Calculated properties

- C20H28N8Na2NiO6 (P-1), (1 0 1) facet, outermost layer 2 H, subsurface C2NH2 (out of C4ONH5), NH2, C, H, C, NH2, C2OH3 (out of C4ONH5), C2N, C2OH and O: r2SCAN+rVV10 depth of empty surface states below the conduction band minimum 0.95 eV, direction-averaged surface stress (tensile positive) 0.1 N/m
- Cd3HgTe4 (P-4m2), (1 0 0) facet, outermost layer HgCdTe2, subsurface Cd2Te2, from the bulk band edges: r2SCAN+rVV10 VBM depth below vacuum 5.4 eV
- Cu6S8Se4Sn3Zn3 (Cm), Sb atom occupying a Sn lattice site (Sb_Sn), Wyckoff site 2a, x = 0.0, y = 0, z = 0.51: r2SCAN with HSE06 band edges ε(0/+1) − E_v 0.53 eV, E_c − ε(0/+1) 0.40 eV
- chalcopyrite CdSnP2 (I-42d), P vacancy: HSE06 ε(0/+1) − E_v 0.60 eV, E_c − ε(0/+1) 0.60 eV, ε(−1/0) − E_v 0.87 eV, E_c − ε(−1/0) 0.33 eV
- N4WZn3 (Pmn2_1), N-site vacancy (V_N), Wyckoff site 2a, x = 0, y = 0.14, z = 0.62: HSE06 (remark: further charges may be stable) ε(−2/−1) − E_v 3.36 eV, E_c − ε(−2/−1) 0.48 eV
- Si2N2O (Cmc21), B on Si's site next to F on O's site: r2SCAN (remark: B_Si–F_O(-2) is lower with its parts further apart; the host may rearrange around B_Si–F_O(-2)) E_bind (energy released on pairing) for B_Si^-1 + F_O^-1 ⇌ (B_Si–F_O)^-2 -1.59 eV
- Mg2N2Sr (P-3m1), C atom occupying a N lattice site (C_N): HSE06 ε(+1/+2) − E_v 0.62 eV, E_c − ε(+1/+2) 2.29 eV, ε(0/+1) − E_v 0.65 eV, E_c − ε(0/+1) 2.26 eV, ε(−1/0) − E_v 1.33 eV, E_c − ε(−1/0) 1.58 eV
- Ag2O8PdS2 (P-1), (0 1 0) facet, outermost layer O, subsurface AgSO: r2SCAN surface energy σ 0.5 J/m²
- stannite Cu2HgSe4Sn, (0 0 1) facet, outermost layer a half-occupied layer of Cu, subsurface 2 Se: r2SCAN shift of the outer Cu atoms toward the vacuum, relative to the slab midplane -1.18 Å
- Al20PrTi2 (Fd-3m), (1 1 1) facet, outermost layer Pr, subsurface 3 Al: r2SCAN work function Φ 3.7 eV
- La2Zr2O7 (C2/m), Mn on Zr's site: r2SCAN with HSE06 band edges ε(−1/0) − E_v 2.83 eV, E_c − ε(−1/0) 2.80 eV, ε(−2/−1) − E_v 3.67 eV, E_c − ε(−2/−1) 1.97 eV
- AgCu4U (F-43m), (1 1 1) facet, outermost layer a half-occupied layer of Ag, subsurface Cu: r2SCAN work function Φ 3.9 eV